DFT results

CdFe<sub>2</sub>O<sub>4</sub> (space group Fd-3m, cubic), temperature: 300, grain: 50; Boltzmann equation in PET-OMat, on a structure that the potential relaxed and DFT didn't; direction-averaged κ<sub>L</sub> for 50 nm grains at 300 K from the phonon BTE with an MLIP: 4.69 W/(m·K)